alpha-cristobalite SiO2 (101) surface carrying 4.9 × 10¹⁴ single silanols/cm², band of the O-H stretch of OH bonded to Si (one mode per cell) at the reacting site after the step O-SiMe3* + MoO2Cl2 → O-MoO2Cl* + SiMe3Cl (earlier: SiMe3(NMe2) binds at O-H and loses NMe2 as HNMe2), cell area 1.6 nm² / rev-vdW-DF2 (remark: not checked against measurements; the product may have lower forms) / infrared intensity (per cell, field normal to the surface) 38 km/mol